First-principles data

When La3NpP2N8 [P-3m1] is calculated with r2SCAN shifted to the HSE06 gap, the index of refraction at 589 nm for light polarized perpendicular to the c-axis is 2.91 and the refractive index for 589 nm light polarised parallel to the c-axis is 2.85.
We ran r2SCAN shifted to the HSE06 gap on CaPbAc2O6 [P21/c] and found that its principal refractive index at 589 nm (axis nearly normal to the ab plane) is 2.06, its refractive index for 589 nm light polarised parallel to the b-axis is 2.09 and its index of refraction at 589 nm along a principal axis tilted 8° from a is 2.10.
We ran r2SCAN shifted to the HSE06 gap on thallium nitrite [P3121] and found that its index of refraction at 589 nm for light polarized perpendicular to the c-axis is 2.07 and its refractive index for 589 nm light polarised parallel to the c-axis is 2.16.
We ran r2SCAN+U shifted to the HSE06 gap on Mg2CrWO6 [P21/c] and found that its index of refraction at 589 nm for light polarized perpendicular to the ab-plane is 2.28, its index of refraction for a-polarized light (589 nm) is 2.46 and its refractive index for 589 nm light polarised parallel to the b-axis is 2.48.
We ran r2SCAN shifted to the HSE06 gap on Na3Ca2ReO6 [C2/m] and found that its refractive index (589 nm, 9° from c) is 1.18, its refractive index n at 29° from [010] (λ = 589 nm) is 1.58 and its index of refraction at 589 nm along a principal axis tilted 32° from a is 1.96.
When Tl2ThAs2O6 [C2/m] is calculated with r2SCAN+rVV10 shifted to the HSE06 gap, the refractive index (589 nm, 23° from c) is 2.09, the refractive index for 589 nm light polarised parallel to the b-axis is 2.11 and the index of refraction at 589 nm along a principal axis tilted 13° from a is 2.15.
We ran r2SCAN shifted to the HSE06 gap on CaPb2UO6 [P21/c] and found that its principal refractive index at 589 nm (axis nearly normal to the ab plane) is 2.23, its refractive index for 589 nm light polarised parallel to the b-axis is 2.27 and its index of refraction at 589 nm along a principal axis tilted 5° from a is 2.32.
When N2S3O [Cc] is calculated with r2SCAN+rVV10 shifted to the HSE06 gap, the refractive index (589 nm, 56° from c) is 1.89, the refractive index for 589 nm light polarised parallel to the b-axis is 2.29 and the index of refraction at 589 nm along a principal axis tilted 29° from a is 2.62.
We ran r2SCAN+rVV10 shifted to the HSE06 gap on C11H10BrN3O [P-1] and found that its index of refraction at 589 nm along a principal axis tilted 48° from a is 1.59, its refractive index n at 23° from [010] (λ = 589 nm) is 1.87 and its index of refraction at 589 nm along a principal axis tilted 46° from a is 2.10.
We ran r2SCAN shifted to the HSE06 gap on SrAgScSe3 [C2/m] and found that its refractive index (589 nm, 6° from c) is 2.99, its RI at 589 nm (almost normal to the bc plane) is 3.12 and its refractive index for 589 nm light polarised parallel to the b-axis is 3.13.
We ran r2SCAN+rVV10 shifted to the HSE06 gap on LuO(NO3) [Aem2] and found that its index of refraction for a-polarized light (589 nm) is 1.88, its refractive index for 589 nm light polarised parallel to the b-axis is 1.91 and its refractive index for 589 nm light polarised parallel to the c-axis is 1.78.
We ran r2SCAN+rVV10 shifted to the HSE06 gap on C14H8Cd3N10S6 [P-1] and found that its index of refraction at 589 nm along a principal axis tilted 42° from a is 1.69, its refractive index (589 nm, 36° from c) is 1.81 and its refractive index n at 55° from [010] (λ = 589 nm) is 2.19.
When defect chalcopyrite CdIn2Se4 [I-4] is calculated with r2SCAN+rVV10 shifted to the HSE06 gap, the index of refraction at 589 nm for light polarized perpendicular to the c-axis is 2.91 and the refractive index for 589 nm light polarised parallel to the c-axis is 2.93.
When Cs3CeHo2Te6 [C2/m] is calculated with r2SCAN+rVV10 shifted to the HSE06 gap, the index of refraction at 589 nm for light polarized perpendicular to the ab-plane is 2.40, the index of refraction at 589 nm along a principal axis tilted 38° from a is 2.54 and the refractive index n at 38° from [010] (λ = 589 nm) is 2.54.
We ran r2SCAN shifted to the HSE06 gap on Ag2HP3O9 [P-1] and found that its refractive index n at 39° from [010] (λ = 589 nm) is 1.70, its index of refraction at 589 nm along a principal axis tilted 42° from a is 1.71 and its refractive index (589 nm, 48° from c) is 1.72.
We ran r2SCAN shifted to the HSE06 gap on CsKNpO4 [I4mm] and found that its index of refraction at 589 nm for light polarized perpendicular to the c-axis is 1.94 and its refractive index for 589 nm light polarised parallel to the c-axis is 1.93.